Simulation summary

Within r2SCAN+rVV10, a shorted capacitor of polar (Pca21) Hf0.5Zr0.5O2 (001) between Mo(110) electrodes (8 cation planes thick, ordered alloy, bcc Mo strained to fit the film, abrupt single-domain model, polarization counted from cubic fluorite, with Pt in place of the metal of the electrode's first plane at its top interface, polarized toward the top interface, at the interface that the polarization points toward) (remark: not checked against measurements; an electrode reconstructed; the film reconstructed here) is found to have an areal density of contacts from the film's O to the electrode's Pt of 5.0 per nm², a shortest length of contacts from the film's O to the electrode's Pt of 2.21 Å, a mean length of contacts from the film's O to the electrode's Pt of 2.27 Å, an areal density of contacts from the film's Hf to the electrode's Pt of 12.6 per nm², a shortest length of contacts from the film's Hf to the electrode's Pt of 2.72 Å and a mean length of contacts from the film's Hf to the electrode's Pt of 3.23 Å.

ferroelectric t-PbTiO3(001) (P4mm) between (001)-oriented platinum plates with no voltage across them (17 cation planes thick, ending in PbO, fcc Pt strained to fit the film, abrupt single-domain model, with Ba in place of all the outermost cations at its top interface, polarized toward the top interface, at the interface that the polarization points away from) was studied in r2SCAN+rVV10 (remark: not checked against measurements), where its areal density of contacts from the film's O to the electrode's Pt equals 6.6 per nm², its shortest length of contacts from the film's O to the electrode's Pt equals 2.02 Å, its mean length of contacts from the film's O to the electrode's Pt equals 2.02 Å, its areal density of contacts from the film's Pb to the electrode's Pt equals 6.6 per nm², its shortest length of contacts from the film's Pb to the electrode's Pt equals 2.72 Å and its mean length of contacts from the film's Pb to the electrode's Pt equals 2.72 Å.